First-principles data

r2SCAN meta-GGA run on low-density amorphous InGaZnO4 (5.53 g/cm³), Ga atom (bonded to 4 O; 3.24 Å from the defect) at interstitial H (charge +1; as a hydroxyl; nearest metals Zn at 2.6 Å, In at 2.7 Å, In at 2.8 Å, Ga at 3.2 Å and Ga at 3.2 Å) (remark: such values missed their lab check; a learned potential made the glass; includes a lasting rearrangement of the glass) finished: ⁷¹Ga quadrupolar coupling constant C_Q = 19.7 MHz, asymmetry parameter η of the electric field gradient tensor = 0.73